Simulation summary

A sheet of Mg4CaZnCl12 was studied in HSE06 (remark: doubtful: it includes the strain energy of another functional's geometry), where its alloy formation energy referenced to the corresponding Mg2CaCl6 and Mg2ZnCl6 sheets equals 5.057 meV atom⁻¹.